(001) SnF4, reaction Sn* + 4 F* + H2O(g) → Sn vacancy + SnF3(OH)(g) + HF(g) at a top Sn atom (originally bonded to 6 F), periodic surface cell, 1.65 nm² in area / r2SCAN+rVV10 (remark: this method missed its lab check on which materials etch) / overall reaction energy per atom removed 4.78 eV
GaF3(01-12) slab at its fivefold-coordinated site, reaction Ga* + 3 F* + 2 NMe3(g) → Ga vacancy + GaF3(NMe3)2(g) at a top Ga atom (originally bonded to 5 F), periodic surface cell, 2.01 nm² in area / RPBE//r2SCAN+rVV10 (remark: not checked against measurements) / overall reaction energy per atom removed 0.51 eV
fluorinated monoclinic HfO2(-111), with 18.3 F per nm², reaction Hf* + 4 F* + 2 PEt3(g) → Hf vacancy + HfF4(PEt3)2(g) at a top Hf atom (originally bonded to 6 F; already out on the surface, 6.3 Å from its lattice site), in a rebuilt form of the surface, 1.31 nm² cell / ωB97M-V//r2SCAN+rVV10 (remark: not checked against measurements; the surface has many rebuilt forms, and lower ones may exist; the surface is metastable, as it has a lower form) / overall reaction energy per atom removed 0.69 eV
(100) LiF, reaction Li* + F* + CH3COOH(g) → Li vacancy + Li(CH3COO)(g) + HF(g) at a top Li atom (originally bonded to 5 F), periodic surface cell, 1.18 nm² in area / RPBE//r2SCAN+rVV10 (remark: r2SCAN+rVV10 missed its lab check on which materials etch) / overall reaction energy per atom removed 2.94 eV
fluorinated rutile SnO2(110), with 9.3 F per nm², reaction Sn* + 4 F* + C2H6(g) → Sn vacancy + SnF3(C2H5)(g) + HF(g) at a top Sn atom (originally bonded to 5 O and 1 F), 1.29 nm² cell / ωB97M-V//r2SCAN+rVV10 (remark: r2SCAN+rVV10 missed its lab check on which materials etch; sensitive to the slab's thickness) / overall reaction energy per atom removed 6.20 eV
alpha-AlF3 (01-12) slab with one surplus AlF3 formula unit on the surface, reaction Al* + 3 F* + CH3CN(g) → AlF3(CH3CN)(g) at the added Al atom (originally bonded to 5 F), periodic surface cell, 1.92 nm² in area / r2SCAN+rVV10 (remark: not checked against measurements) / overall reaction energy per atom removed 2.02 eV
LaCl3(10-10), reaction La* + 3 Cl* + PEt3(g) → La vacancy + LaCl3(PEt3)(g) at a top La atom (originally bonded to 8 Cl), 1.96 nm² cell / r2SCAN+rVV10 (remark: not checked against measurements) / overall reaction energy per atom removed 3.57 eV
CaF2 bulk phase (Fm-3m), etch reaction CaF2(s) + 2 C2H6(g) → Ca(C2H5)2(g) + 2 HF(g) / ωB97M-V//r2SCAN+rVV10 (remark: only r2SCAN+rVV10 has a lab check's verdict) / overall reaction energy per atom removed 10.33 eV
(-111) crystal plane of beta-phase ZrF4, as a surface, reaction Zr* + 4 F* + 2 H(Me2amd)(g) → Zr vacancy + ZrF2(Me2amd)2(g) + 2 HF(g) (Me2amd = N,N'-dimethylacetamidinate) at a top Zr atom (originally bonded to 6 F), periodic surface cell, 1.80 nm² in area / RPBE//r2SCAN+rVV10 (remark: r2SCAN+rVV10 missed its lab check on which materials etch) / overall reaction energy per atom removed 1.94 eV
BaF2(111), reaction Ba* + 2 F* + 2 SiI4(g) → Ba vacancy + BaI2(g) + 2 SiFI3(g) at a top Ba atom (originally bonded to 7 F), 1.48 nm² cell / RPBE//r2SCAN+rVV10 (remark: r2SCAN+rVV10 missed its lab check on which materials etch) / overall reaction energy per atom removed 2.83 eV